compound	symmetry	system	theory	surface energy [J m-2]
monoclinic ZrKS2F	P21/m	(001) slab	r2SCAN+rVV10	0.27